[r2SCAN with semicore states] a-InGaZnO4 (low density, 5.53 g/cc), O atom (bonded to 2 In and 1 Ga at 1.87 to 2.10 Å), defect-free, quenched sample 2 (remark: such values missed their lab check; a learned potential made the glass): ¹⁷O quadrupole coupling C_Q (eQV_zz/h) = 3.44 MHz